PF3 (phosphorus trifluoride) [Ama2]
functional: r²SCAN+D3(BJ)
remark: doubtful
hole effective mass (harmonic mean over directions): 5.624 mₑ

MgIr2Sc4 [R-3m]
functional: DFT-r2SCAN
density of states within about 0.2 eV of the Fermi energy: 0.824 states/eV per atom

TaLaSr2O6 [C2/m]
functional: DFT-r2SCAN
cell volume per atom: 15 Å3/atom

SnW2S6 [P3m1]
functional: rSCAN
density of states within about 0.2 eV of the Fermi energy: 0.044 states/eV per atom